DFT results

With B3LYP, we obtain for In2Al2AsPSb2 (Pmm2) (superlattice with a 1 + 1 repeat) a theoretical bandgap energy of 1.20 eV.
Calculations on Sn2Si2CGe3 (Pmm2) with DFT (r2SCAN) yield a formation enthalpy of 0.26 eV atom⁻¹.